Crystal, Symmetry, Method, Remark, net spin moment [μB per atom]
tetragonal TiP2O7, No. 100, r2SCAN+rVV10, -, 0.0
ZnFeSe2, R3m, HSEsol, the magnetic order is undecided, 0.0
rhombohedral PbPoSe3, No. 160, r2SCAN+rVV10, -, 0.0
orthorhombic Sn4CuCs3, No. 59, DFT-HSE06, -, 0.0